DFT results

PBEsol ΔSCF on r2SCAN geometries gives a Ti atom (bonded to 5 N at 1.93 to 2.12 Å; 2.4 Å from the defect's centre; 0.3 Å into the electrode from the electrode's outer plane) at an O vacancy (2.1 Å into the amorphous HfO2 from the electrode's outer plane) in a stack of amorphous HfO2 between TiN(001) electrodes with 5.2 more O per nm² (remark: atoms' shifts narrowly missed their lab check; one small model of the interface; the stack has a lower, rebuilt form) a core-level Ti 2p binding-energy shift (relative to the same atom without the defect) of -0.51 eV, an initial-state part of the Ti 2p shift (relative to the same atom without the defect) of -0.05 eV and a final-state (screening) part of the Ti 2p shift (relative to the same atom without the defect) of -0.46 eV.